Calculated properties

With r²SCAN+U, we obtain for BaNiO₄Y (space group I4mm) an occupation n_5p per Ba atom of 5.9, a barium 5p band centre (filled states only, Fermi level at zero) of -10.59 eV, an occupation n_4d per Y atom of 1.2, an yttrium 4d band centre (filled states only, Fermi level at zero) of -2.73 eV, an occupation n_3d per Ni atom of 8.1 and a nickel 3d band centre (filled states only, Fermi level at zero) of -3.80 eV.

Calculations on BiInO₈Ta₂ (space group P1̄) with DFT-r2SCAN yield an occupation n_5p per In atom of 0.7, an occupied In 5p band center relative to the valence band maximum of -3.68 eV, an occupation n_5d per Ta atom of 2.3, an occupied Ta 5d band center relative to the valence band maximum of -3.95 eV, an occupation n_2p per O atom of 4.9 and an occupied O 2p band center relative to the valence band maximum of -2.60 eV.

With DFT-r2SCAN, we obtain for Ga₂LuPd (space group Cmcm) an occupation n_5d per Lu atom of 2.1, a lutetium 5d band centre (filled states only, Fermi level at zero) of -2.81 eV, an occupation n_4f per Lu atom of 14, a lutetium 4f band centre (filled states only, Fermi level at zero) of -5.08 eV, an occupation n_4d per Pd atom of 9.2 and a palladium 4d band centre (filled states only, Fermi level at zero) of -3.70 eV.

With r²SCAN+rVV10, we obtain for AuO₄Sb (space group Cmmm) an occupation n_5d per Au atom of 8.7, an occupied Au 5d band center relative to the valence band maximum of -3.68 eV, an occupation n_5s per Sb atom of 0.7, an occupied Sb 5s band center relative to the valence band maximum of -8.54 eV, an occupation n_5p per Sb atom of 1.1 and an occupied Sb 5p band center relative to the valence band maximum of -4.97 eV.

With DFT-r2SCAN, we obtain for Co₂HfSb₂Ti (space group Pm) an occupation n_5d per Hf atom of 3.2, an occupied Hf 5d band center relative to the valence band maximum of -2.18 eV, an occupation n_3d per Ti atom of 2.9, an occupied Ti 3d band center relative to the valence band maximum of -1.39 eV, an occupation n_3d per Co atom of 8.1 and an occupied Co 3d band center relative to the valence band maximum of -1.26 eV.

With DFT-r2SCAN, we obtain for Gd2VO4(AsO4) (space group I-4m2) an occupation n_4s per As atom of 0.5, an occupied As 4s band center relative to the valence band maximum of -7.85 eV, an occupation n_4p per As atom of 1.2, an occupied As 4p band center relative to the valence band maximum of -4.37 eV, an occupation n_2p per O atom of 4.9 and an occupied O 2p band center relative to the valence band maximum of -1.86 eV.

Calculations on Au₄LaMgZn₂ (space group R3̄m) with DFT-r2SCAN yield an occupation n_3d per Zn atom of 10 and a zinc 3d band centre (filled states only, Fermi level at zero) of -7.59 eV.

With DFT-r2SCAN, we obtain for β-molybdenum monoboride an occupation n_4d per Mo atom of 5.1, a molybdenum 4d band centre (filled states only, Fermi level at zero) of -3.79 eV, an occupation n_2p per B atom of 2.4 and a boron 2p band centre (filled states only, Fermi level at zero) of -5.46 eV.

With r²SCAN+rVV10, we obtain for C₄H₆N₂O₃ (space group P2₁2₁2₁) an occupation n_2p per C atom of 2.6, an occupied C 2p band center relative to the valence band maximum of -4.98 eV, an occupation n_1s per H atom of 0.7, an occupied H 1s band center relative to the valence band maximum of -5.77 eV, an occupation n_2p per O atom of 4.6 and an occupied O 2p band center relative to the valence band maximum of -3.72 eV.

With DFT-r2SCAN, we obtain for BiMgO(PO4) (space group P21/c) an occupation n_2p per O atom of 5.1 and an occupied O 2p band center relative to the valence band maximum of -2.62 eV.

Calculations on HfMnO₆Pt (space group P4₂nm) with r²SCAN+U yield an occupation n_2p per O atom of 4.9 and an occupied O 2p band center relative to the valence band maximum of -3.62 eV.

With DFT-r2SCAN, we obtain for B₂Cu₂SSe₃ (space group C2) an occupation n_3d per Cu atom of 9.8, an occupied Cu 3d band center relative to the valence band maximum of -2.22 eV, an occupation n_2p per B atom of 2.3, an occupation n_4p per Se atom of 4.4, an occupied Se 4p band center relative to the valence band maximum of -4.46 eV and an occupation n_3p per S atom of 4.4.

Calculations on C20H13BrClN3O (space group P-1) with r²SCAN+rVV10 yield an occupation n_2p per C atom of 2.7, an occupied C 2p band center relative to the valence band maximum of -4.90 eV, an occupation n_1s per H atom of 0.7, an occupied H 1s band center relative to the valence band maximum of -5.54 eV, an occupation n_2p per O atom of 4.6 and an occupied O 2p band center relative to the valence band maximum of -3.60 eV.

With DFT-r2SCAN, we obtain for Co₄Fe₃Pt (space group P4/mmm) an occupation n_3d per Fe atom of 6.7, an iron 3d band centre (filled states only, Fermi level at zero) of -3.27 eV, an occupation n_3d per Co atom of 7.8, a cobalt 3d band centre (filled states only, Fermi level at zero) of -2.74 eV, an occupation n_5d per Pt atom of 9.0 and a platinum 5d band centre (filled states only, Fermi level at zero) of -4.19 eV.

With DFT-r2SCAN, we obtain for Al₇Ga₂Mo₂ (space group C2/m) an occupation n_3p per Al atom of 2.0 and an aluminum 3p band centre (filled states only, Fermi level at zero) of -4.28 eV.

With DFT-r2SCAN, we obtain for Mn₅V₃ (space group Cmmm) an occupation n_3d per V atom of 3.9, a vanadium 3d band centre (filled states only, Fermi level at zero) of -1.84 eV, an occupation n_3d per Mn atom of 5.7 and a manganese 3d band centre (filled states only, Fermi level at zero) of -2.70 eV.

Calculations on BaCr2O4 (space group Pmmn) with r²SCAN+U yield an occupation n_5p per Ba atom of 5.8, an occupied Ba 5p band center relative to the valence band maximum of -11.98 eV, an occupation n_3d per Cr atom of 4.1, an occupied Cr 3d band center relative to the valence band maximum of -2.16 eV, an occupation n_2p per O atom of 5.1 and an occupied O 2p band center relative to the valence band maximum of -3.32 eV.

Calculations on Nb₂Ru₅Si (space group Pbam) with DFT-r2SCAN yield an occupation n_4d per Nb atom of 4.0, a niobium 4d band centre (filled states only, Fermi level at zero) of -3.22 eV, an occupation n_4d per Ru atom of 7.3, a ruthenium 4d band centre (filled states only, Fermi level at zero) of -2.73 eV, an occupation n_3p per Si atom of 2.8 and a silicon 3p band centre (filled states only, Fermi level at zero) of -4.22 eV.

Calculations on Ga₃Ge₂La₃ (space group Cmcm) with DFT-r2SCAN yield an occupation n_4p per Ga atom of 2.1, a gallium 4p band centre (filled states only, Fermi level at zero) of -2.68 eV, an occupation n_4s per Ge atom of 1.2, a germanium 4s band centre (filled states only, Fermi level at zero) of -8.88 eV, an occupation n_4p per Ge atom of 2.8 and a germanium 4p band centre (filled states only, Fermi level at zero) of -2.84 eV.

With r²SCAN+rVV10, we obtain for Cs₈PoSb₂ (space group Immm) an occupation n_6p per Po atom of 5.3 and an occupied Po 6p band center relative to the valence band maximum of -1.85 eV.

Calculations on AgLaYZn (space group P4mm) with DFT-r2SCAN yield an occupation n_4d per Ag atom of 9.7, a silver 4d band centre (filled states only, Fermi level at zero) of -5.17 eV, an occupation n_3d per Zn atom of 9.9 and a zinc 3d band centre (filled states only, Fermi level at zero) of -7.20 eV.

With r²SCAN+rVV10, we obtain for C₁₀H₁₂ClNO₃S (space group P1̄) an occupation n_2p per C atom of 2.9, an occupied C 2p band center relative to the valence band maximum of -4.18 eV, an occupation n_1s per H atom of 0.7, an occupied H 1s band center relative to the valence band maximum of -4.97 eV, an occupation n_2p per O atom of 4.7 and an occupied O 2p band center relative to the valence band maximum of -3.21 eV.

Calculations on PPb₃Zr₅ (space group P6₃/mcm) with DFT-r2SCAN yield an occupation n_4d per Zr atom of 3.1, a zirconium 4d band centre (filled states only, Fermi level at zero) of -1.92 eV, an occupation n_6s per Pb atom of 1.4, a lead 6s band centre (filled states only, Fermi level at zero) of -9.24 eV, an occupation n_6p per Pb atom of 2.9 and a lead 6p band centre (filled states only, Fermi level at zero) of -2.61 eV.

With r²SCAN+U, we obtain for K₄Np₃O₁₂Sc (space group C2/m) an occupation n_3p per K atom of 6.0, an occupied K 3p band center relative to the valence band maximum of -12.55 eV, an occupation n_3d per Sc atom of 1.1, an occupied Sc 3d band center relative to the valence band maximum of -3.10 eV, an occupation n_6d per Np atom of 1.6 and an occupied Np 6d band center relative to the valence band maximum of -3.94 eV.

With DFT-r2SCAN, we obtain for Pd₃Si (space group C2/m) an occupation n_4d per Pd atom of 9.3, a palladium 4d band centre (filled states only, Fermi level at zero) of -3.30 eV, an occupation n_3p per Si atom of 2.5 and a silicon 3p band centre (filled states only, Fermi level at zero) of -4.72 eV.

Calculations on Ca₂Ga₇Ge (space group P4̄m2) with DFT-r2SCAN yield an occupation n_4p per Ge atom of 2.7 and a germanium 4p band centre (filled states only, Fermi level at zero) of -3.93 eV.

With DFT-r2SCAN, we obtain for La2RuCu3 (space group Cm) an occupation n_5d per La atom of 2.3, a lanthanum 5d band centre (filled states only, Fermi level at zero) of -2.31 eV, an occupation n_4f per La atom of 0.2, a lanthanum 4f band centre (filled states only, Fermi level at zero) of -1.67 eV, an occupation n_4d per Ru atom of 7.6 and a ruthenium 4d band centre (filled states only, Fermi level at zero) of -1.61 eV.

Calculations on FH₅NO₃P (space group P1̄) with r²SCAN+rVV10 yield an occupation n_2p per N atom of 4.2, an occupied N 2p band center relative to the valence band maximum of -6.28 eV, an occupation n_1s per H atom of 0.4, an occupied H 1s band center relative to the valence band maximum of -6.52 eV, an occupation n_3p per P atom of 1.1 and an occupied P 3p band center relative to the valence band maximum of -4.82 eV.

With r²SCAN+U+rVV10, we obtain for H₄NO₇V₃ (space group P1̄) an occupation n_2p per O atom of 4.8 and an occupied O 2p band center relative to the valence band maximum of -4.22 eV.

With DFT-r2SCAN, we obtain for Ge₂Ho₃Ni (space group Pnma) an occupation n_4p per Ge atom of 3.3 and a germanium 4p band centre (filled states only, Fermi level at zero) of -2.40 eV.

Calculations on CuFeTi₂ (space group Fm3̄m) with DFT-r2SCAN yield an occupation n_3d per Ti atom of 3.0, a titanium 3d band centre (filled states only, Fermi level at zero) of -1.88 eV, an occupation n_3d per Fe atom of 6.9, an iron 3d band centre (filled states only, Fermi level at zero) of -1.91 eV, an occupation n_3d per Cu atom of 9.6 and a copper 3d band centre (filled states only, Fermi level at zero) of -3.63 eV.

With DFT-r2SCAN, we obtain for BFe₂Ga₂La (space group P4/mmm) an occupation n_4s per Ga atom of 1.1, a gallium 4s band centre (filled states only, Fermi level at zero) of -6.65 eV, an occupation n_4p per Ga atom of 2.2, a gallium 4p band centre (filled states only, Fermi level at zero) of -2.86 eV, an occupation n_2p per B atom of 2.5 and a boron 2p band centre (filled states only, Fermi level at zero) of -3.20 eV.